First-principles data

Pt₃NiSi₄ (space group P2₁/m, monoclinic)
functional: DFT-LDA
electronic density of states near the Fermi level (within about 0.4 eV): 0.272 states/eV per atom

Nb₈CN₇ (space group P3̄m1, trigonal)
functional: AM05
electronic density of states near the Fermi level (within about 0.4 eV): 0.274 states/eV per atom

WGeSi (space group Fmm2, orthorhombic), Ge_Si (q = 0) (next to 3 Ge, 2 Si and 5 W), 27-atom supercell
functional: AM05
electronic density of states near the Fermi level (within about 0.4 eV): 0.210 states/eV per atom

rock-salt hafnium nitride (space group Fm3̄m, cubic)
functional: r2SCAN meta-GGA
electronic density of states near the Fermi level (within about 0.4 eV): 0.284 states/eV per atom

HfZrN2 (space group P4/mmm), Pb substituting for Zr, under +1% of biaxial strain in the (001) plane, 6.25% Pb
functional: r2SCAN meta-GGA
electronic density of states near the Fermi level (within about 0.4 eV): 0.315 states/eV per atom

LaRu₂P₂ (space group I4/mmm, tetragonal), Sb_P, substitution level 1/10
functional: DFT (PBE)
electronic density of states near the Fermi level (within about 0.4 eV): 0.500 states/eV per atom

GeSi₅C₅Sn (space group P3m1, trigonal), Vac_Si (q = 0) (site 3 of 5), 36-atom supercell
functional: DFT (PBE)
electronic density of states near the Fermi level (within about 0.4 eV): 0.160 states/eV per atom

TaNbCN (space group P3m1, trigonal), Se_N, 11.1% Se substitution
functional: MS2
electronic density of states near the Fermi level (within about 0.4 eV): 0.473 states/eV per atom

TiWAl6 (space group P4/mmm), neutral C interstitial, 32-atom cell
functional: DFT (PBE)
electronic density of states near the Fermi level (within about 0.4 eV): 0.335 states/eV per atom

WIr₃O₈ (space group R3̄, rhombohedral)
functional: DFT (PBEsol)
electronic density of states near the Fermi level (within about 0.4 eV): 0.320 states/eV per atom

ordered Rb₀.₅K₀.₅Ba₁.₅Sr₁.₅ (space group Pm, monoclinic)
functional: DFT (PBE)
electronic density of states near the Fermi level (within about 0.4 eV): 1.437 states/eV per atom

copper gallium sulfide (space group P4/mmm, tetragonal)
functional: DFT (PBE)
electronic density of states near the Fermi level (within about 0.4 eV): 0.365 states/eV per atom